Simulation summary

Calculations on the Co2NiAg(100) surface [I4/mmm] (slab thickness = 7.1 Å) with HSE06 yield a net magnetic moment of 1.25 μB/atom.
With PBEsol, we obtain for Y substituting for Lu in Lu2Sn2O7 [Fd-3m] (1 in 8) a substitution energy of -0.36 eV.
Calculations on a Cl-on-S substitution (ClS) (next to 1 Ag and 3 Ni) in Ni6AgS8 [R-3] (1 out of 16) with SOGGA yield a density of states within about 0.4 eV of the Fermi level of 0.619 states/eV per atom.
With HSE06, we obtain for a neutral Y vacancy in Mg3Y3CuZnGa [P3] (27-atom cell) a density of states within about 0.4 eV of the Fermi level of 0.606 states/eV per atom.
Calculations on a Nb-on-In substitution (NbIn) (site 2 of 2) in γ-indium monoselenide (1 out of 14) with r2SCAN+D3(BJ) yield a net spin moment of the cell of 2 μB and a largest spin moment on one atom of 1.300 μB.
Calculations on an As-on-Sn substitution (AsSn) in Cu4ZnSn [F-43m] (1 out of 4) with PBEsol yield a density of states within about 0.4 eV of the Fermi level of 0.255 states/eV per atom.
Calculations on a neutral vacancy on the In sublattice (VIn) (site 2 of 3) in Ag4CuIn3 [P3m1] (32-site supercell) with r2SCAN (remark: doubtful) yield a density of states within about 0.4 eV of the Fermi level of 0.260 states/eV per atom.
With PBEsol, we obtain for SrAg2Al3 [P6/mmm] a density of states within about 0.4 eV of the Fermi level of 0.281 states/eV per atom.
Calculations on the LaBS3(100) surface [P2_1/m] (slab thickness = 5.0 Å) with HSE06 yield a mean distance to the nearest neighbour of 2.009 Å, a distance between the film's outermost nuclei of 3.520 Å and a shortest distance between two atoms of 1.793 Å.
Calculations on a Ge-on-Ga substitution (GeGa) in D03 Fe3Ga [Fm-3m] (1 out of 8) with r2SCAN yield a substitution energy of 0.22 eV.
With r2SCAN, we obtain for Ti3Rh2Cu2Al [Pmm2] a volume of 14.6 Å³/atom.
Calculations on a Pt-on-Sn substitution (PtSn) in rock-salt tin telluride (1 out of 16) with r2SCAN (remark: doubtful) yield a substitution energy of 1.36 eV.
Calculations on the CaYAuGe(110) surface [F-43m] (slab thickness = 7.5 Å) with r2SCAN+SOC (remark: doubtful) yield a density of states within about 0.2 eV of the Fermi level of 0.231 states/eV per atom.
Calculations on an In-on-Zn substitution (InZn) (next to 12 Zn) in PdZn7 [Fm-3m] (1 out of 28) with PET-OMat-S (machine-learned potential) yield a substitution energy of 0.60 eV.
With r2SCAN, we obtain for Se substituting for B in Mg3BN3 [P63/mmc] (1 in 8) a theoretical widest gap near the Fermi level of 0.956 eV and a theoretical gap between filled and empty levels of 0.640 eV.
With WC, we obtain for BaIrIn2 [Cmcm] a theoretical band gap of 0.00 eV.
With rMS-RPBEl, we obtain for Tl3CdSb [P2_1/m] (remark: doubtful: it includes the strain energy of another functional's geometry) a formation energy of 0.06 eV/atom.
With r2SCAN, we obtain for a (001)-cut slab of Cr2Rh5 (thickness ≈ 10 Å, indexed as {11-23} in the underlying hexagonal cell, Ni substituted for the outermost Rh) (remark: doubtful) a net magnetic moment of 0.51 μB/atom.
With PET-MAD-S 1.6 (machine-learned potential), we obtain for Ti6GaN [R-3] a formation energy of -0.64 eV/atom.
Calculations on a neutral Pd-on-Fe antisite defect (PdFe) (next to 8 Co and 4 Fe) in Fe3Co7Pd2 [Pmmm] (36-atom supercell, elemental reference states) with r2SCAN yield a formation energy of 0.11 eV.
Calculations on the CaMgAg5(100) surface [I-4m2] (slab thickness = 7.1 Å) with PBEsol yield a work function of 4.10 eV.
With PET-OMat-S (machine-learned potential), we obtain for a neutral Cr vacancy (site 1 of 3) in Ta3VCr7Al [P3m1] (36-atom cell, from the pure elements) a formation energy of 2.64 eV.
With HSE06, we obtain for Sb substituting for Nb in Nb3S4 [P63/m] (1 in 12) a density of states within about 0.4 eV of the Fermi level of 0.144 states/eV per atom.
Calculations on a neutral vacancy on the Ga sublattice (VGa) in MgZnGa [C2/m] (24-site supercell) with LDA (remark: doubtful: a label or description may not fit the structure that was computed) yield a density of states within about 0.4 eV of the Fermi level of 0.301 states/eV per atom.
With HSE06, we obtain for the LaNiSb(11-20) surface [P6_3/mmc] (slab thickness = 8.7 Å) a theoretical smallest direct gap of 0.560 eV.
Calculations on a Mn-on-Ni substitution (MnNi) in CoNi2Sn4 [R-3m] (1 out of 8) with PBEsol (remark: doubtful) yield a net spin moment of the cell of 2.497 μB.
With PBEsol, we obtain for a neutral vacancy on the Al sublattice (VAl) in ordered Ga0.5Al0.5P [P3m1] (36-site supercell) a net spin moment of the cell of 1.073 μB and a largest spin moment on one atom of 0.176 μB.
With HSE06, we obtain for BaZnSi [P63/mmc] (remark: doubtful: it includes the strain energy of another functional's geometry) a formation energy of -0.41 eV/atom.
Calculations on the (10-11) surface of Mo2O3 [R-3c] (9.7 Å film) with HSE06 (remark: doubtful: it includes the strain energy of another functional's geometry) yield a surface energy of 2.35 J/m2.
With HISS, we obtain for the LiGaSi2O6 clinopyroxene(001) surface [C2/c] (slab thickness = 7.4 Å) an electron affinity of 3.09 eV.
With r2SCAN, we obtain for the YWN3(001) surface [C2/c] (slab thickness = 11.6 Å) an electron affinity of 3.82 eV.
With HSE06, we obtain for F substituting for O (site 2 of 2) in LiLa2AuO2Te2 [P-4m2] (1 in 8) a theoretical widest gap near the Fermi level of 1.915 eV and a theoretical gap between filled and empty levels of 0.000 eV.